* Ir2MgSn2 (space group P-3m1): r2SCAN meta-GGA shear modulus 60 GPa, Young's modulus 157 GPa
* Ge2Ir3O10 (space group Cmmm): r2SCAN meta-GGA density 9.60 g/cm³, energy above competing phases 49 meV/atom, cohesive energy 5.08 eV/atom, states at Fermi level 0.28 per eV per atom
* B2Ir2Sr (space group Fddd): r2SCAN meta-GGA shear modulus 73 GPa, Young's modulus 193 GPa
* Mg8MoSb16Sn7 (space group P-4), (111)-oriented surface: r2SCAN+rVV10 (remark: may be polar) surface energy 0.63 J/m2
* Pb5Zr2Ti3O15 (space group Pmm2): r2SCAN meta-GGA volume 13.7 Å³/atom
* Nb2O7SiSr2 (space group Pmc2_1): r2SCAN meta-GGA density 5.11 g/cm³, energy above competing phases 32 meV/atom, cohesive energy 6.43 eV/atom
* FeGa5 (space group I4/mcm), (100)-oriented surface: r2SCAN meta-GGA work function 4.24 eV
* N4Ta3Ti (space group P-6m2), (10-10)-oriented surface: r2SCAN meta-GGA surface energy 2.51 J/m2
* NaAlSiSe4 (space group I-4): r2SCAN meta-GGA density-of-states mass of the electrons 0.80 mₑ, density-of-states mass of the holes 3.98 mₑ, electrons' least distance to the next band, among the states near their edge 0.83 eV, electron mass in the lightest direction 0.54 mₑ, electron mass in the heaviest direction 0.99 mₑ, distance from the electrons' edge to the other spin's 0.00 eV
* AlC2KN4 (space group I-42d): r2SCAN+rVV10 volume 15.1 Å³/atom
* ScZrPt2 (space group Fm-3m): r2SCAN meta-GGA formation energy -1.14 eV/atom
* Cu2ZnZr (space group Fm-3m), (331)-oriented surface: r2SCAN meta-GGA work function 4.31 eV
* Hg34Cd2O35(O3) (space group C2): HSE06 hybrid DFT density 9.54 g/cm³
* B2Pd9 (space group P-31m), (0001)-oriented surface, slab: large: r2SCAN meta-GGA adsorption energy of H by r2SCAN -0.77 eV, adsorption energy of O by r2SCAN 1.05 eV, adsorption energy of H less that of O by r2SCAN -1.83 eV
* As2P9 (space group C2/c): HSE06 hybrid DFT calculated band gap 1.93 eV
* CuF3SSr2 (space group P4/nmm): r2SCAN meta-GGA formation energy -3.13 eV/atom
* Ga3Al5O12 (space group Imma): HSE06 hybrid DFT volume 9.7 Å³/atom
* lutetium digermanate (space group P2_1): r2SCAN meta-GGA formation energy -2.74 eV/atom
* Bi2La4Ni (space group I-42d), (312)-oriented surface, non-spin-polarized: DFT (PBEsol) (remark: perhaps lowered by a distortion) surface energy 0.89 J/m2
* LiLa3MgO6 (space group R-3c): r2SCAN meta-GGA volume 13.5 Å³/atom
* Ga2La6Pt (space group P-62m), (11-20)-oriented surface: r2SCAN meta-GGA surface energy 0.87 J/m2
* O4Sr2Zr (space group Pbca): r2SCAN0 magnetic moment 0.00 μB/atom
* Si2Y3 (space group R-3), (10-10)-oriented surface: r2SCAN meta-GGA surface energy 1.20 J/m2
* F27H24Mg7N6Rb3Ru2 (space group R-3), (10-11)-oriented surface: r2SCAN meta-GGA (remark: perhaps lowered by a distortion) surface energy 0.80 J/m2
* Ni4B3 (space group Pnma), (013) surface, slab: large: r2SCAN meta-GGA adsorption energy of N by r2SCAN -0.82 eV, adsorption energy of O by r2SCAN -0.82 eV, adsorption energy of N less that of O by r2SCAN -0.01 eV
* Cu2NSc3Zn (space group Fd-3m): r2SCAN meta-GGA volume 14.7 Å³/atom
* Ge2Os5Ti3 (space group R-3m), (11-20)-oriented surface: r2SCAN+rVV10 surface energy 2.98 J/m2
* InGaSe2 (space group P63mc): r2SCAN+rVV10 magnetic moment 0.00 μB/atom
* At2Mn (space group P-3m1): r2SCAN+rVV10 largest atomic moment 4.56 μB, magnetisation 0.00 T, lead of parallel spins over the best other order -6 meV per magnetic atom
* NiPt7 (space group Fm-3m), (111)-oriented surface: r2SCAN meta-GGA surface energy 1.69 J/m2
* germanium monoselenide (space group R-3m): r2SCAN+D4 barrier to sliding 1.24 meV/Å²
* CoGeW2 (space group P4/nmm): r2SCAN meta-GGA formation energy 0.15 eV/atom